We ran PBEsol on r2SCAN+rVV10 geometries on a shorted FeCAP made of (001)-oriented Pca21 Hf₀.₅Zr₀.₅O₂ and (111)-oriented, nitrogen-terminated TiN electrodes (8 cation planes thick, ordered alloy, rock-salt TiN strained to fit the film, abrupt single-domain model, polarization counted from cubic fluorite, with 1 O added for each outermost cation at its top interface) (remark: not checked against measurements; an electrode reconstructed) and found that its energy difference between the polarities (polarized up minus down) is 0.06 J/m².
We ran r2SCAN+rVV10 on a capacitor at V = 0 (film: wurtzite Al₀.₆₇Sc₀.₃₃N (0001), both electrodes: TiN (111) with Ti termination) (8 cation planes thick, ordered alloy with zigzag chains of the rarer cation, rock-salt TiN strained to fit the film, single domain, with Y in place of all the outermost cations at its top interface) (remark: not checked against measurements; the electrode is strained by up to 5.6%; an interface reacted) and found that its energy difference between the polarities (polarized up minus down) is 0.44 J/m².
When a shorted FeCAP made of (001)-oriented Pca21 ZrO₂ and W(110) electrodes (8 cation planes thick, bcc W strained to fit the film, abrupt single-domain model, polarization counted from cubic fluorite, with 1/2 H added for each outermost cation at its top interface) is calculated with PBEsol with a finer k-mesh on r2SCAN+rVV10 geometries (remark: not checked against measurements), the energy difference between the polarities (polarized up minus down) is -0.10 J/m².